Simulation summary

With r2SCAN ΔSCF, we obtain for an O atom (neighbours Ga at 1.83 Å (which has 4 O), Ga at 1.85 Å (4 O), In at 2.53 Å (6 O); 2.79 Å from the defect) at an O vacancy (charge +2; the missing O was bonded to 1 In and 3 Ga; nearest metals Ga at 1.8 Å, Ga at 2.3 Å, In at 2.8 Å, Ga at 3.2 Å and Ga at 3.5 Å) in amorphous In-Ga-O with In:Ga = 1:2 (remark: not checked against measurements; a learned potential made the glass; without the cell's charged background, about 0.2 eV higher per unit of positive charge) an oxygen 1s core-level binding energy minus its mean value in the film without defects of -0.19 eV.

Calculations on the O vacancy complexed with an interstitial H atom in ZrSiO$_{4}$ (I4$_{1}$/amd) (charge +1, atom: O with 1 Si at 1.63 Å and 2 Zr at 2.04 to 2.29 Å, 4.2 Å from the defect) with HSE06 ΔSCF on r2SCAN geometries (remark: such values missed their lab check; the H fills the vacancy) yield an O 1s core-level binding energy shift from the defect-free crystal of 0.59 eV.

With r2SCAN ΔSCF on r2SCAN+rVV10 geometries, we obtain for an O atom (bonded to S, and to Ti of the surface; one of 2 alike) of intact adsorbed SO2 on clean TiN(100) surface (coverage 0.86 per nm²) (remark: not checked against measurements) a ΔBE(O 1s) vs. O bonded to S in SO$_{2}$(g) (adsorbate-free surface work function Φ added) of -6.23 eV, an O 1s BE shift, initial-state part (adsorbate-free surface WF added, reference: O bonded to S in gas-phase SO$_{2}$) of -2.69 eV and an O 1s BE shift due to final-state effects, referenced to O bound to S in SO$_{2}$ vapor (WF of the adsorbate-free surface added to the BE) of -3.54 eV.

With PBEsol ΔSCF on r2SCAN+rVV10 geometries, we obtain for an O atom (bonded to C, and to 2 Hf of the surface) of intact adsorbed CO2 on bare monoclinic HfO2(001) (coverage 0.95 per nm²) (remark: not checked against measurements; the surface is metastable, as it has a lower form) an O 1s binding energy shift relative to O bonded to C in gas-phase CO$_{2}$ of -2.96 eV.

Calculations on an O atom (of a hydroxyl; neighbours In at 2.20 Å (which has 5 O), In at 2.20 Å (6 O), Ga at 2.29 Å (5 O); H at 0.994 Å; 0.99 Å from the defect) at interstitial H (charge -1; as a hydroxyl; nearest metals In at 2.6 Å, In at 2.6 Å, Ga at 2.7 Å, Ga at 2.8 Å and Ga at 3.0 Å) in amorphous 1:2:1 indium-gallium-zinc oxide with HSE06 ΔSCF on r2SCAN geometries (remark: a learned potential made the glass; metals trap two of the electrons, and in HSE06 such forms are almost never as stable as charge +1; includes a lasting rearrangement of the glass; without the cell's charged background, about 0.2 eV higher per unit of positive charge) yield an oxygen 1s core-level binding energy minus its mean value in the film without defects of 0.82 eV.

Calculations on an O atom (of a hydroxyl; neighbours Ga at 1.93 Å (which has 4 O), Zn at 1.95 Å (4 O); H at 0.981 Å; 0.98 Å from the defect) at an O vacancy holding two H (charge +2; as one H on metal and a hydroxyl; the missing O was bonded to 2 Ga and 1 Zn; nearest metals Ga at 1.9 Å, Ga at 2.2 Å, Zn at 2.6 Å, Ga at 3.0 Å and Ga at 3.6 Å) in amorphous 1:4:1 indium-gallium-zinc oxide with HSE06 ΔSCF on r2SCAN geometries (remark: a learned potential made the glass; without the cell's charged background, about 0.2 eV higher per unit of positive charge) yield an oxygen 1s core-level binding energy minus its mean value in the film without defects of 1.88 eV.

Calculations on a B atom occupying a Be lattice site in bromellite (BeO) (charge -1, atom: O with 1 B at 1.53 Å and 3 Be at 1.62 to 1.81 Å, 1.5 Å from the defect) with HSE06 ΔSCF on r2SCAN geometries (remark: such values missed their lab check) yield an O 1s core-level binding energy shift from the defect-free crystal of -0.61 eV.

Calculations on an O atom (bonded to C; one of 3 alike) of intact adsorbed dicobalt hexacarbonyl tert-butylacetylene on clean α-Al$_{2}$O$_{3}$(0001) surface (coverage 0.73 per nm²) with HSE06 ΔSCF on r2SCAN+rVV10 geometries (remark: not checked against measurements; a bond of the surface opens; less sure, as electrons probably drifted into a level that the hole pulls down) yield a core-level O 1s binding-energy shift (relative to O bonded to C in gaseous CCTBA) of 0.13 eV.

Calculations on a Si atom occupying an Y lattice site complexed with a Zr atom occupying an Y lattice site in cubic Y$_{2}$O$_{3}$ (Ia-3) (charge -2, on the Y site with 6 O at 2.25 to 2.33 Å and the Y site with 6 O at 2.28 Å, atom: O with 1 Zr at 1.95 Å and 2 Y at 2.19 to 2.35 Å, 2.0 Å from the defect) with HSE06 ΔSCF on r2SCAN geometries (remark: such values missed their lab check) yield an O 1s core-level binding energy shift from the defect-free crystal of -1.15 eV.

Calculations on an O atom (neighbours In at 2.09 Å (which has 5 O), In at 2.15 Å (5 O), In at 2.19 Å (5 O), In at 2.31 Å (6 O)) in amorphous-phase In$_{2}$O$_{3}$ (defect-free, quenched sample 7) with r2SCAN ΔSCF (remark: not checked against measurements; a learned potential made the glass) yield an oxygen 1s core-level binding energy minus its mean value in the film without defects of 0.07 eV.

Calculations on the O atom (of those within 4 Å) whose 1s level changes most at an O vacancy (charge 0) in amorphous Ga-Zn oxide (Ga:Zn = 5:1) with r2SCAN ΔSCF (remark: not checked against measurements; a learned potential made the glass; some sites include a lasting rearrangement of the glass) yield a ΔE$_{B}$(O 1s) relative to the O average in the defect-free film (mean of 32 sites) of -0.38 eV, a XPS binding-energy shift of O 1s from the oxygen average in the defect-free film (lowest value among 32 sites) of -1.35 eV, an O 1s BE shift vs. the defect-free film's O mean (highest of 32 sites) of 0.45 eV, an O 1s XPS BE shift variability between sites (1 SD, n = 32) of 0.52 eV, a mean shift in O 1s core-electron binding energy (ΔCEBE) across the 3 sites whose first coordination shell is 2 Ga, measured from the O average in the defect-free film of -0.98 eV and a ΔE$_{B}$(O 1s) averaged over the 14 sites with a first coordination shell of 2 Ga and 1 Zn, measured from the mean O value in the film without defects of -0.29 eV.

With LAK ΔSCF on r2SCAN geometries, we obtain for an O atom (of a hydroxyl; neighbours Zn at 2.12 Å (which has 5 O), In at 2.18 Å (5 O), In at 2.34 Å (6 O); H at 0.987 Å; 0.99 Å from the defect) at interstitial H (charge +1; as a hydroxyl; nearest metals In at 2.5 Å, Zn at 2.5 Å, In at 2.6 Å, In at 2.8 Å and In at 3.0 Å) in amorphous 4:1:1 indium-gallium-zinc oxide (remark: a learned potential made the glass; without the cell's charged background, about 0.2 eV higher per unit of positive charge) an oxygen 1s core-level binding energy minus its mean value in the film without defects of 2.06 eV.

With HSE06 ΔSCF on r2SCAN geometries, we obtain for an O atom (neighbours Zn at 1.94 Å (which has 4 O), Zn at 1.97 Å (4 O), Zn at 1.98 Å (4 O), Zn at 2.05 Å (3 O); 2.85 Å from the defect) at an O vacancy (charge 0; the missing O was bonded to 4 Zn; nearest metals Zn at 1.3 Å, Zn at 1.7 Å, Zn at 1.8 Å, Zn at 2.9 Å and Zn at 3.5 Å) in amorphous Ga-Zn oxide (Ga:Zn = 1:5) (remark: not checked against measurements; a learned potential made the glass) an oxygen 1s core-level binding energy minus its mean value in the film without defects of -0.48 eV.

Calculations on an O atom (bonded to 1 Ga at 1.82 Å, 1 Zn at 1.87 Å and 1 In at 2.11 Å; 3.9 Å from the defect's centre; 4.3 Å into the amorphous InGaZn4O7 from the interface) at C on O's site with added H (charge -1; 1.6 Å into the amorphous InGaZn4O7 from the interface) in a stack of amorphous Al$_{2}$O$_{3}$/amorphous InGaZn$_{4}$O$_{7}$ heterostructure with r2SCAN ΔSCF on HSE06 geometries (remark: atoms' shifts narrowly missed their lab check; one small model of the interface) yield a ΔBE (O 1s, same atom, with defect minus without) of -0.26 eV.

With HSE06 ΔSCF on r2SCAN+rVV10 geometries, we obtain for an O atom (in C3H11AlNO3; bonded to 2 O) of the adsorbed product of the step O-AlH2(NMe3)* + O3 → O-AlH(NMe3)(OOOH)* (earlier: AlH3(NMe3) binds at O-H and loses H as H2) on hydroxylated α-cristobalite SiO$_{2}$(101) (single silanols, 4.9 OH/nm²) (coverage 0.61 per nm²) (remark: not checked against measurements; the product may have lower forms; less sure, as electrons probably drifted into a level that the hole pulls down) a core-level shift of O 1s with respect to the O bonded to 2 O in gaseous O$_{3}$ of -5.70 eV.

Calculations on an O atom (bonded to 1 H at 1.00 Å and 2 Al at 1.85 to 1.92 Å; bonded to the added H; 2.6 Å into the amorphous Al2O3 from the interface) at an O vacancy with added 2 H (charge +2; 1.8 Å into the amorphous Al2O3 from the interface) in a stack of amorphous Al2O3 on amorphous SiO2 with PBEsol ΔSCF on HSE06 geometries (remark: atoms' shifts narrowly missed their lab check; one small model of the interface; includes a wider rearrangement of the stack) yield a ΔBE (O 1s, same atom, with defect minus without) of 2.42 eV, an initial-state component of the O 1s CLS vs. the same atom in the defect-free cell of 2.15 eV and a final-state term of ΔE$_{B}$(O 1s) relative to the same atom in the defect-free model of 0.27 eV.